Simulation summary

r2SCAN gives CuTiMg14 in P-6m2 an electron occupation of the 3d subshell per titanium atom of 3.3, an occupied Ti 3d band centre relative to EF of -0.84 eV, an electron occupation of the 3d subshell per copper atom of 9.9 and an occupied Cu 3d band centre relative to EF of -2.80 eV.